Calculated properties

formula, space group, functional, remark, largest atomic moment [μB], magnetisation [T], lead of parallel spins over the best other order [meV per magnetic atom]
orthorhombic Ca7CuZn8O16, "Pmn21, #31", r2SCANh, the magnetic order is undecided, 0.67, 0.03, 0.0